First-principles data

* Ti6CoNi2 in Amm2: r2SCAN absorption of a small sphere in water (400 to 700 nm) 9.8 μm²/μm³, absorption of a small sphere in water (700 to 1350 nm) 4.3 μm²/μm³
* Sr3Au4In2 in C2/m: r2SCAN states at the Fermi level 0.58 per eV per atom
* Na2SrCeCl8 in P2/m: r²SCAN+rVV10 shifted to the HSE06 gap refractive index at long wavelengths 1.75, electronic permittivity 3.05, refractive index at 589 nm 1.85, birefringence at long wavelengths 0.045, birefringence at 589 nm 0.046, onset of direct absorption at 1 per μm 2.30 eV
* NaPbPdO4 in C2/c: r2SCAN mean Bader charge (Na) 0.88 e, mean Bader charge (Pb) 2.02 e, mean Bader charge (Pd) 1.26 e, mean Bader charge (O) -1.04 e
* RbNa2PSe4 in P-42_1c: HSE06 computed band gap 2.4 eV
* Ca3Ag2In in Cmmm: r2SCAN states at the Fermi level 0.49 per eV per atom
* Eu3GdV4O16 in C222: r2SCAN electrons per atom (filled shells, Eu 5d) 1.1, band centre from the valence band top (filled shells, Eu 5d) -2.74 eV, electrons per atom (filled shells, Eu 4f) 6.1, band centre from the valence band top (filled shells, Eu 4f) -0.85 eV, electrons per atom (filled shells, Gd 5d) 1.1, band centre from the valence band top (filled shells, Gd 5d) -2.70 eV
* PrRuSi2 in P2_1/m: r2SCAN (remark: metallic, and in good metals electrons carry most of the heat) bulk over shear modulus 1.98, longitudinal sound speed 5.76 km/s, transverse sound speed 3.16 km/s, mean sound speed 3.53 km/s, Debye temperature 395 K, minimum lattice thermal conductivity 0.95 W/(m K)
* RbHoMgCl6 in P-31c: r²SCAN+rVV10 volume 30 Å³ per atom
* manganese iodate in P2_1: r2SCAN electron mass (at 3° from the normal to the bc plane) 3.3 m_e, electron mass (across that direction) 1.5 m_e
* Li3Sc(BO3)2 in P2_1/c: GW (G0W0 from r²SCAN) computed band gap 8.4 eV
* ScIrZn in P-62m: r2SCAN states at Fermi level with spin-orbit coupling 0.60 per eV per atom, cohesive energy with spin-orbit coupling 4.67 eV/atom
* CsScTe2 in R-3m: r²SCAN+rVV10 bulk over shear modulus 1.69, longitudinal sound speed 3.45 km/s, transverse sound speed 1.98 km/s, mean sound speed 2.20 km/s, Debye temperature 199 K, minimum lattice thermal conductivity 0.38 W/(m K)
* La6Au2N in P2_1/c: r2SCAN magnetisation 0.028 T, spin polarisation at Fermi level 3 %
* Hf2AuB2 in Cmmm: r2SCAN interband ε2 (3 eV) 9.7, interband ε2 (5 eV) 7.5
* Rb2KHoF6 in Fm-3m: r2SCAN elastic constant (C11) 79.3 GPa, elastic constant (C12) 8.9 GPa, elastic constant (C44) 0.2 GPa
* MnRh6Ir in P4/mmm, 193Ir Mössbauer effect: r2SCAN isomer shift against Ir metal (Ir) 0.79 mm/s
* SrPdF6 in R-3: r2SCAN distance to the next valence band 0.03 eV
* Sr3NbV2O9 in P2: r²SCAN+U shear modulus 106 GPa, Young's modulus 264 GPa, Poisson ratio 0.25, density 5.50 g/cm³, hydrostatic bulk modulus 173 GPa, universal anisotropy index 0.01
* La2MnAlO6 in P4/mmm: r²SCAN+U mean Bader basin volume (La) 17.3 Å³, mean Bader basin volume (Mn) 6.9 Å³, mean Bader basin volume (Al) 3.1 Å³, mean Bader basin volume (O) 11.6 Å³
* C6H3CsN2O6 in P-1: r²SCAN+rVV10 bulk modulus 21 GPa
* HgZr4(PO4)6 in R-3: r2SCAN field gradient Vzz (P) -1.50 ×10²¹ V/m², field gradient's asymmetry (P) 0.86
* CaCuZn in Imm2: r2SCAN mean Bader charge (Ca) 1.35 e, mean Bader charge (Cu) -0.78 e, mean Bader charge (Zn) -0.57 e
* KEuHgSb in F-43m: HSE06 computed least direct gap 1.37 eV
* Ru2AlGe in P4/mmm: r2SCAN mean Bader basin volume (Ru) 18.3 Å³, mean Bader basin volume (Al) 5.1 Å³, mean Bader basin volume (Ge) 11.7 Å³
* TlPaSiO5 in C2/c: r2SCAN hole mass (along b) 1.5 m_e, hole mass (at 14° from [101]) 1.5 m_e, hole mass (at 8° from [10−1]) 3.3 m_e
* Ca7Sb3N2 in Cmmm: r2SCAN field gradient Vzz (N) -0.98 ×10²¹ V/m², field gradient's asymmetry (N) 0.31, quadrupole coupling size (N) 0.484 MHz, highest NQR line (N) 0.400 MHz
* Ce2SiO4Te in Pbcm: HSE06 sizes of the largest moments within atomic spheres (Ce) 0.96 μB
* Y3Pt4Ge13 in R3c: r2SCAN computed band gap with spin-orbit coupling 0.00 eV; vs observed: Y3Pt4Ge13 (monoclinic low-temperature form): band gap = 0 eV (a metal, no gap)
* Na2SrZnAs2 in Pmc2_1: r2SCAN formation energy -0.8 eV per atom
* C26H16CuN4O4 in P-1: r²SCAN+rVV10 field gradient Vzz (Cu) -3.92 ×10²¹ V/m², field gradient's asymmetry (Cu) 0.20, quadrupole coupling size (Cu) 20.9 MHz, highest NQR line (Cu) 10.5 MHz
* Sr3La3YTe8 in R-3m: r²SCAN+rVV10 field gradient Vzz (Sr) -0.71 ×10²¹ V/m², field gradient's asymmetry (Sr) 0.09, quadrupole coupling size (Sr) 5.23 MHz, highest NQR line (Sr) 0.871 MHz, field gradient Vzz (La) 1.17 ×10²¹ V/m², field gradient's asymmetry (La) 0.79